Calculated properties

MgHg5Se4Te2 [P31m] | GGA-PBEsol | incompressibility 46 GPa
CdHg₂S₃ [Cc] | Stillinger-Weber (force field) | incompressibility 66 GPa
AgGaAl₅ [P4/mmm] | HSE | incompressibility 74 GPa
ScInY2N4 [C2/m] | HSE | incompressibility 184 GPa
TaNb₂Cr₂Mo [Cmmm] | GGA-PBEsol | incompressibility 223 GPa
ordered AlP₀.₅As₀.₂₅Sb₀.₂₅ [Pmm2] | GGA-PBEsol | incompressibility 73 GPa
Y2Rh4AlGa3 [Amm2] | GGA-PBEsol | incompressibility 131 GPa
Sc₆In₂GaS₃ [C2/m] | MACE-MPA-0 (machine-learned potential) | incompressibility 78 GPa
LiLuS₂ [I4₁/amd] | PET-MAD-S 1.6+D3(BJ) (machine-learned potential) | incompressibility 61 GPa
ordered Ga₀.₆₂₅Al₀.₃₇₅Sb₀.₈₇₅As₀.₁₂₅ [Pm] | PET-OMAD-S (machine-learned potential) | incompressibility 51 GPa
HfTiTaN₃ [I4mm] | GGA-PBEsol | incompressibility 291 GPa
Y2PdGe [Amm2] | GGA-PBEsol | incompressibility 88 GPa
SrAuZn₂Sn [I4mm] | SevenNet-l3i5 (machine-learned potential) | incompressibility 53 GPa
NbCoNiAl [F-43m] | GGA-PBEsol | incompressibility 203 GPa
ordered Ta₁.₅Nb₀.₅Cr [P4/mmm] | SevenNet-0 (machine-learned potential) | incompressibility 209 GPa
TiSi₂C₃ [Pmm2] | GGA-PBEsol | incompressibility 199 GPa